We ran TPSS on a (001)-oriented surface of MgB$_{4}$ (magnesium boride) (space group Pnma) (d$_{slab}$ = 3.7 Å) and found that its vacuum work function is 3.90 eV.
We ran r2SCAN+SOC on Zr2TiZn3 (space group P4/mmm) and found that its formation energy from the elements is -0.29 eV/atom.
When a (11$\bar{2}$0)-oriented surface of FrCrSe$_{2}$ (francium chromium selenide) (space group R$\bar{3}$m) (d$_{slab}$ = 7.7 Å) is calculated with optB86b-vdW+U, the total magnetic moment per atom is 0.75 μB per atom.
When the (010) surface of Sr3MgIn (space group Cmcm) (11.0 Å film) is calculated with r2SCAN meta-GGA, the ⟨d$_{NN}$⟩ is 3.500 Å, the slab thickness between the outermost nuclei is 7.952 Å and the shortest interatomic contact is 3.476 Å.